Simulation summary

PBEsol ΔSCF on r2SCAN+rVV10 geometries gives a C atom (in C3H9AlNO; bonded to 3 H and C; one of 2 alike) of the adsorbed product of the step O-AlMe(OiPr)* + NH3 → O-Al(NH2)(OiPr)* + CH4 (earlier: AlMe2(OiPr) monomer binds at O-H and loses Me as CH4) on OH-terminated α-cristobalite SiO2(101) bearing 4.9 single Si–OH groups per square nanometer (surface concentration Γ = 0.61 nm⁻²) (remark: not checked against measurements; the product may have lower forms) a core-level C 1s binding-energy shift (relative to C bonded to 3 H and C in gaseous AlMe2(OiPr)) of -0.28 eV.

DFT (r2SCAN) predicts that an O atom (bonded to 2 In, 1 Ga and 1 Zn; 2.82 Å from the defect) at an O vacancy (charge +2; the missing O was bonded to 2 Ga and 1 Zn; nearest metals Zn at 1.6 Å, Ga at 2.3 Å, Ga at 2.3 Å, Ga at 2.6 Å and Ga at 3.2 Å) in amorphous InGaZnO4 (remark: such values missed their lab check; a learned potential made the glass) has a quadrupole coupling C_Q of ¹⁷O of 1.27 MHz and a field-gradient asymmetry η of 0.63.

harmonic transition-state theory on optB88-vdW//rev-vdW-DF2 gives the reaction CHNH* → HCN* + H* on Al-terminated Al3Ti(110) (remark: the same calculation in rev-vdW-DF2 missed its lab check on barriers) a log10 of the forward rate constant in s⁻¹ (200 °C) of 4.3, a log10 of the forward rate constant in s⁻¹ (300 °C) of 5.9, a log10 of the forward rate constant in s⁻¹ (400 °C) of 7.1 and a log10 of the backward rate constant in s⁻¹ (300 °C, per site at unit coverages) of 3.8.

r2SCAN+rVV10 gives one HCl molecule in silicon oxycarbide (amorphous, 9 at% C, 0 at% H, model formula Si42C10O64) (transition state, bottleneck of one cell, ring atoms: 10 Si, 1 C and 9 O, center to nearest atom of unperturbed glass: 2.32 Å, shortest contact: 1.65 Å for H–O) (remark: the glass is a bond-switching model; for the intact gas, which may also react with the glass; the top is approximate, as no saddle converged) a Bader charge of the molecule of 0.02 e, a bond length in the molecule of 1.319 Å, a largest displacement of an atom of the glass of 0.40 Å and a strain energy of the glass of 0.81 eV.

DFT (r2SCAN) predicts that Mg_Ru at the unstable stacking fault along the 1/3[-12-10] slip path on (10-10) in ruthenium [P63/mmc] has a Bader charge of Mg (on the site nearest the fault plane) of 1.60 e, a distance from Mg to its nearest atom (on the site nearest the fault plane) of 2.561 Å, a Bader charge of Mg (far from the fault) of 1.60 e, a distance from Mg to its nearest atom (far from the fault) of 2.688 Å and a relaxation volume (far from the fault) of 2.5 Å³.

DFT (PBEsol) predicts that a Pb dopant on an Al site in w-aluminum nitride (in the q = +1 charge state) (remark: from a small supercell, whose images affect the defect strongly) has an on-site force constant of Pb (softest direction) of 21.6 eV/Å², an on-site force constant of Pb (intermediate direction) of 23.5 eV/Å² and an on-site force constant of Pb (stiffest direction) of 23.5 eV/Å².

DFT (PBEsol) gives rutile TiO2 ((110) film strained 50% of the way to the lattice of RuO2, space group Cmm2) (remark: not checked against measurements) a lowest zone-center optical phonon (24-atom cell, no LO-TO splitting) of 37 cm-1 and a highest zone-center optical phonon (24-atom cell, no LO-TO splitting) of 808 cm-1.

DD-r2SCAN gives a P dopant on an O site in corundum (alumina) (overall spin moment 0 μB when the defect charge is +1, 1 μB when it is 0) (remark: a lower electronic state was found; other motions may carry the capture; one vibration describes it poorly; such barriers missed their lab check, and real ones can be far lower) a Marcus capture barrier (hole capture at charge 0) of 0.31 eV.

ωB97M-V//ωB97X-D3(BJ) predicts that gaseous RhF2Cl⁻ (anion of: chlorodifluororhodium) (remark: a ground state's spin is unsure) has a ground-state spin multiplicity of 2.

ωB97M(2) with measured sublimation enthalpies gives the reaction Ir(acac)3(g) + 24 N2O(g) → Ir(s) + 15 CO2(g) + 21/2 H2(g) + 24 N2(g) (acac: acetylacetonate) (remark: the same calculation in ωB97M-V missed its lab check) a reaction enthalpy at 298 K of -69.83 eV.

PBE0-D3(BJ)//ωB97X-D3(BJ) predicts that the gas-phase dissociative electron attachment e⁻ + BH(OtBu) → BH⁻ + OtBu (remark: not checked against measurements) has a thermochemical threshold energy at 0 K of 4.98 eV.

BEEF-vdW on rev-vdW-DF2 geometries predicts that an ordered monolayer of the amine C18H39N (R-NH2 → RNH2*, R = octadecyl) on bare W(110) (4.72 molecules per nm², 1 per cell) (remark: not checked against measurements) has a reaction energy per molecule (from the uncoated surface and the gas, negative if favourable) of -2.06 eV and a work function of the uncoated surface of 5.07 eV.

transition-state theory on ωB97M-V//r2SCAN+rVV10 gives TiCl4 adsorbed on amorphous TiO2 with 4.1 OH per nm² (1.46 nm² cell) (remark: not checked against measurements; one patch of a glass that a learned potential made; the adsorbed molecule has a nearly broken bond) a Arrhenius activation energy of molecular desorption (250 °C) of 1.47 eV, a log10 of the rate constant of molecular desorption in s⁻¹ (150 °C) of 0.1, a log10 of the rate constant of molecular desorption in s⁻¹ (250 °C) of 3.5, a log10 of the rate constant of molecular desorption in s⁻¹ (350 °C) of 5.7 and a log10 of the rate constant of molecular desorption in s⁻¹ (450 °C) of 7.3.

r2SCAN+rVV10//rev-vdW-DF2 predicts that the reaction Ta(N(CH3)2)(NH2)* → Ta(HN(CH3)2)(NH)* on N-terminated ε-TaN(10-11) (remark: this method puts whole depositions too far uphill) has a reaction energy (each species adsorbed separately) of 0.26 eV.

DFT (PBEsol) predicts that the Al adatom on the Al-terminated (100) surface of CsCl-type NiAl (unreconstructed surface, lowest-energy termination) (remark: not checked against measurements; this ideal face wouldn't be stable in equilibrium) has an effective formation energy (against the bulk, stoichiometric crystal at 300 °C) of 0.51 eV.

RPBE on r2SCAN+rVV10 geometries gives one Co atom on free-standing monolayer 1T-HfSe2 with one Se vacancy in the upper face (remark: the same calculation in r2SCAN+rVV10 missed its lab check) a binding energy (at its deepest site, against the free atom, positive if bound) of 3.80 eV, an energy relative to the free atom (at the transition state for passing through) of -2.23 eV, an energy relative to an adatom on the pristine sheet (at its deepest site) of -0.89 eV and an energy relative to an adatom on the pristine sheet (at the transition state for passing through) of 0.68 eV.

DFT (r2SCAN) gives a B–H defect pair (B_Ge–H_i) in alpha-germanium (at the measured lattice, charge 0, C3v symmetry, local vibrational mode: the highest of 4, mainly a stretch of B-H) (remark: rough, as the stretch pulls hard on its neighbours) a harmonic wavenumber of 1890 cm-1, a harmonic wavenumber (64-site cell, one k-point) of 1892 cm-1, a harmonic wavenumber (D in place of the defect's H) of 1359 cm-1 and a harmonic wavenumber (¹⁰B in place of ¹¹B at the defect's B) of 1893 cm-1.

rev-vdW-DF2 predicts that the reaction CH3NH2* → CH3* + NH2* on Ni/Si-terminated NiSi(111) (remark: not checked against measurements) has a reaction energy (each species adsorbed separately) of -1.07 eV.

HSE06-D3//r2SCAN+rVV10 gives SiCl4* on bixbyite In2O3(111) fluorinated with 3.4 bridging F per nm² (coverage 0.56 per nm², reacted: split into SiCl3 (on In and O) and Cl (on In), 1 Si-Cl bond opened) (remark: not checked against measurements; other products may be lower) a reactive adsorption energy from the gas (negative if exothermic) of -2.07 eV.

LC-ωPBE-D3(BJ)/SMD//B3LYP-D4 predicts that Si-N cleavage by F⁻(aq) + NH4⁺(aq) in SiF3-NHSiH3 (SiN cluster model) (with 3 extra water molecules treated explicitly, 1 mol L⁻¹ preassembled etchant, via an associative pathway) (remark: this method missed its lab check; the change with temperature is unreliable; ωB97M-V's Si-N barriers are far below those from measured etch rates) has a log10 of the Eyring rate per bond in s⁻¹ (80 °C, 1 mol/L of preassociated etchant) of 6.9.

DFT (r2SCAN) predicts that a N–vacancy defect pair (N_O–V_La) in A-lanthanum oxide (minimum-energy configuration at every charge state) (remark: not checked against measurements) has a relaxation volume (charge +2, Fermi level at the valence band top) of 7.3 Å³, a relaxation volume (charge +2, Fermi level at the conduction band bottom) of 7.8 Å³, a slope of the formation energy with tensile biaxial strain in the (001) plane (charge +2, Fermi level at the valence band top) of 114 meV/%, a slope of the formation energy with tensile strain under uniaxial stress along [100] (charge +2, Fermi level at the valence band top, minimum over orientations) of 20 meV/% and a slope of the formation energy with tensile strain under uniaxial stress along [100] (charge +2, Fermi level at the valence band top, maximum over orientations) of 23 meV/%.

DFT (LDA) predicts that CdTiO3 with the perovskite structure (stress-free, space group Pna21, pseudocubic axes a ≤ b ≤ c, single domain at 0 K and fixed strain) (remark: the same calculation in r2SCAN+rVV10 missed its lab check; the cell is polar, so this may be a frozen ferroelectric's response) has a lowest principal static permittivity of 134, a middle principal static permittivity of 143 and a highest principal static permittivity of 209.

ωB97M-V//ωB97X-D3(BJ) gives gaseous Co(NO) (name: nitrosylcobalt) (remark: not checked against measurements; spin-contaminated; not a one-electron transition, so may not be a spectrum's first strong band) an anion vertical detachment energy of 1.65 eV.

hybrid DFT (HSE06) gives an Al–Cr defect pair (Al_Si–Cr_i) in silicon-I (charge +1, spin 2, about Cs symmetry, nucleus: Si with 3 Si at 2.34 to 2.39 Å, 1 Al at 2.47 Å and 1 Cr at 2.75 Å, 2.75 Å from the atom with the most spin) (remark: the isotropic part lacks core polarization) an isotropic ²⁹Si hyperfine coupling a of -3.71 MHz and an axial ²⁹Si hyperfine coupling b (A∥ = a + 2b) of -2.07 MHz.